Computed values

PET-MAD predicts that a (11-1) slab of IrSi<sub>2</sub> [C2/m, monoclinic] has a MLIP molecular adsorption energy of CH<sub>4</sub> (MLIP-relaxed structures) of -0.09 eV.